DFT results

Q: What does r2SCAN+rVV10 give for rhombohedral Mn₃WO₆ [R3̄] (remark: not the ground state)?
A: The magnetic moment per atom is 1.5 μB per atom.

Task: estimate the WC result for tetragonal FeCoPt₄Ni₄ [P4mm].
Answer: magnetic moment per atom 0.9 μB per atom

Task: estimate the PBEsol result for rhombohedral TaV₂MoO₆ [R3] (under biaxial strain of +1.6% in the (0001) plane) (remark: doubtful: the cells may differ in a second way, such as a distortion that only some of them made, so their differences needn't come from the stated change).
Answer: magnetic moment per atom 0.3 μB per atom

Q: What does PBEsol give for orthorhombic Cr₃Fe₅ [Cmmm] (under biaxial strain of +1% in the (001) plane) (remark: doubtful)?
A: The magnetic moment per atom is 0.4 μB per atom.

Task: estimate the PBEsol+U result for rhombohedral LiLu₂FeO₆ [R3̄] (120° magnetic spiral).
Answer: magnetic moment per atom 0.0 μB per atom

Q: What does r2SCAN+rVV10 give for triclinic C₄H₂₄Cl₂N₈NiO₈Se₄ [P1̄] (constrained to the C₄H₂₄Cl₂N₈NiO₈S₄ lattice)?
A: The magnetic moment per atom is 0.0 μB per atom.

Q: What does HSE06+D3(BJ) give for trigonal Ti₂VS₂Se₄ [P3m1]?
A: The magnetic moment per atom is 0.1 μB per atom.

Task: estimate the HSE06 result for orthorhombic Fe₃Ir₂PdNi₆ [Pmm2].
Answer: magnetic moment per atom 1.4 μB per atom

Q: What does HSE06 give for LiAgVF6 [P312]?
A: The magnetic moment per atom is 0.1 μB per atom.

Q: What does SOGGA11 give for tetragonal LaCrCl₂F₄ [I4/mmm] (under biaxial strain of +2% in the (001) plane)?
A: The magnetic moment per atom is 0.4 μB per atom.

Task: estimate the PBEsol result for tetragonal Co₄AuSn₅ [P4/mmm].
Answer: magnetic moment per atom 0.2 μB per atom

Q: What does rVV10 give for trigonal TiVSn₂S₈ [P3̄m1] (under biaxial strain of -2.4% in the (0001) plane)?
A: The magnetic moment per atom is 0.1 μB per atom.

Q: What does HSE06 give for MnTiVO4 [Cm] (remark: not the ground state)?
A: The magnetic moment per atom is 1.0 μB per atom.

Task: estimate the r²SCAN result for rutile VO₂ [P4₂/mnm] (+0.75% [110]/[001] shear strain).
Answer: magnetic moment per atom 0.3 μB per atom

Task: estimate the PBEsol result for triclinic Cr₄Al₁₁ [P1̄] (at a pressure of 12 GPa) (remark: doubtful: the cells may differ in a second way, such as a distortion that only some of them made, so their differences needn't come from the stated change).
Answer: magnetic moment per atom 0.0 μB per atom

Q: What does HSEsol give for hexagonal Cr₃GaC₂ [P6₃/mmc] (+1% [112̄0] uniaxial strain)?
A: The magnetic moment per atom is 1.0 μB per atom.

Task: estimate the PBEsol+SOC result for orthorhombic CdMnSSe [Pmm2].
Answer: magnetic moment per atom 1.2 μB per atom

Q: What does r²SCAN give for Ce2Pt4ZnSn3 [P-4m2] (-2.25% biaxial strain in the (110) plane) (remark: doubtful: the cells may be in different spin or electronic states, so their differences needn't come from the stated change)?
A: The magnetic moment per atom is 0.2 μB per atom.

Task: estimate the MS0 result for trigonal NbVBr₆ [P3̄1m].
Answer: magnetic moment per atom 0.2 μB per atom

Q: What does r2SCAN+rVV10 give for ReHfSe4 [Cmmm]?
A: The magnetic moment per atom is 0.3 μB per atom.

Q: What does N12-SX give for wolframite-type NiMoO₄ (↑↑↓)?
A: The magnetic moment per atom is 0.1 μB per atom.

Task: estimate the r²SCAN result for FeGe2 [I4/mcm] (-0.75% uniaxial strain along [001]).
Answer: magnetic moment per atom 0.6 μB per atom

Task: estimate the PBEsol result for orthorhombic WV₃O₈ [Cmmm] (under biaxial strain of +2% in the (001) plane).
Answer: magnetic moment per atom 0.4 μB per atom

Task: estimate the PBEsol+U result for monoclinic GdC₂ [C2/c].
Answer: magnetic moment per atom 2.3 μB per atom